Calculated properties

Crystal  Symmetry  Case  Method  Remark  Result
Cs2RuBr5Cl  I4mm  -  DFT (LDA)  doubtful: it includes the strain energy of another functional's geometry  alloy formation enthalpy from the Fm-3m parent compounds Cs2RuBr6 and Cs2RuCl6 10.73 meV/atom
BaPt2Al2  I4/mmm  lattice parameters set to BaPt2Zn2 values  r2SCAN+SOC  -  DOS within ~0.2 eV of EF 0.511 states/eV per atom